crystal & system & method & remark & ⁶⁷Zn quadrupolar coupling constant C_Q [MHz] \\
\hline
InGaZnO$_4$ in a low-density amorphous state at 5.53 g/cm³ & Zn atom (bonded to 4 O; 3.97 Å from the defect) at an O vacancy holding one H (charge +1; as H on metal; the missing O was bonded to 1 In and 2 Zn; nearest metals Zn at 1.5 Å, Zn at 1.6 Å, In at 2.5 Å, Ga at 2.9 Å and Zn at 3.4 Å) & LAK on r²SCAN geometries & such values missed their lab check; a learned potential made the glass & 19.7 \\